Co2FeNPt (P4/mmm) was studied in HISS, where its maximum local spin moment equals 3.229 μ_B.
A (110) slab of Au5GeZn4 (P4/mmm) (4.5 Å film) was studied in optPBE-vdW (remark: doubtful: it includes the strain energy of another functional's geometry), where its surface energy γ equals 0.5 J m-2.
Pb3STeSe (C2/m) was studied in vdW-DF-cx (remark: doubtful: it includes the strain energy of another functional's geometry), where its excess enthalpy over a mechanical mixture of P-3m1 Pb3STe2 and P-3m1 Pb3SSe2 equals 13.12 meV per atom.
A (110) slab of BiLaNi (F-43m) (9.4 Å film) was studied in BLYP, where its surface energy γ equals 0.6 J m-2.
Within PET-OMat-S (machine-learned potential), a neutral Sn antisite on the Sr site (Sn_{Sr}) in Ni4Sb3SnSr2 (P-4m2) (30-atom cell, from the pure elements) is found to have a formation enthalpy of 2.5 eV.
Within HSE06, Sr5Tl3 (Fmmm) is found to have a N(E) within ~0.4 eV of EF of 0.859 states/eV per atom.
Within r²SCAN, AsAuLa (P6_3/mmc) is found to have a ΔHf of -1.1 eV atom⁻¹.
Within HSE06, a (100) slab of Al4CuNiRu2 (I4mm) (6.0 Å film) is found to have a N(E) within ~0.2 eV of EF of 0.412 states/eV per atom.